DFT results

Crystal & Symmetry & Theory & Remark & Bulk modulus K [GPa] \\
\hline
Cs$_{2}$KAlH$_{6}$ (cesium potassium aluminum hydride) & Fm$\bar{3}$m & PET-OMAD-S (machine-learned potential) & - & 22 \\
Li$_{2}$ZrP$_{2}$ (lithium zirconium phosphide) & P$\bar{3}$m1 & DFT (PBEsol) & - & 70 \\
In2AlGaO6 & Cm & SevenNet-0+D3(BJ) (machine-learned potential) & - & 71 \\
LaNiSb (lanthanum nickel antimonide) & F$\bar{4}$3m & PET-OMAD-S (machine-learned potential) & - & 83 \\
intermetallic Ca$_{2}$AgCd & P4/mmm & DFT (PBEsol) & - & 39 \\
intermetallic NiAgZn$_{5}$ & P4/mmm & MACE-MPA-0 (machine-learned potential) & - & 82 \\
intermetallic Ti$_{3}$PtCo$_{2}$ & P4/mmm & PET-OMat-S (machine-learned potential) & - & 171 \\
LiICl$_{2}$ & P6$_{3}$/mmc & PET-OMAD-S+D3(BJ) (machine-learned potential) & doubtful: the cell is unstable against strain in DFT & 26 \\